DFT results

formula & space group & functional & correction by diffusion Monte Carlo to the cohesive energy [eV per atom] \\
\hline
wurtzite MgTe & P6_3mc, #186 & diffusion Monte Carlo on cohesion (with LDA's fixed nodes, against r2SCAN+rVV10) & -0.09 \\